Computed values

| Compound | Symmetry | Case | Functional | Remark | Result |
|---|---|---|---|---|---|
| AlN | F-43m | Sc on Al's site at the intrinsic stacking fault on (111), charge 0, relative to its site in the bulk | r2SCAN (VASP) | not checked against measurements | site energy at 0.3 Å from the fault center toward the cation face (hexagonal stacking) -0.055 eV; site energy at 2.2 Å from the fault center toward the anion face (hexagonal stacking) 0.024 eV; segregation energy in a cubic-stacked layer 2.8 Å from the fault centre towards the cation face -0.093 eV; site energy at 4.7 Å from the fault center toward the anion face (cubic stacking) -0.012 eV; site energy at 12.3 Å from the fault center toward the anion face (cubic stacking) 0.001 eV |
| cubic carbon (C) | Fd$\bar{3}$m | oxygen replacing carbon at the intrinsic stacking fault on the (111) plane, charge state 0, relative to its bulk site | r2SCAN (VASP) | not checked against measurements | segregation energy in a hexagonally stacked layer 0.3 Å from the fault centre -1.045 eV; segregation energy in a hexagonally stacked layer 1.8 Å from the fault centre -0.774 eV; site energy at 2.3 Å from the fault center (cubic stacking) -0.194 eV; site energy at 3.9 Å from the fault center (cubic stacking) 0.047 eV; site energy at 10.1 Å from the fault center (cubic stacking) 0.000 eV |